Within PBEsol on rescaled r2SCAN geometries, the point defect V_Nb⁰ in Nb4N3 [I4/mmm] (most favorable of the nonequivalent Nb sites, with pure Nb as the reference for the removed atom) (remark: not checked against measurements) is found to have a formation energy of 2.04 eV.

The point defect V_Si⁰ in cobalt disilicide [Fm-3m] (Δμ_Si = 0 relative to the pure element) was studied in r2SCAN meta-GGA (remark: not checked against measurements), where its formation energy equals 2.34 eV.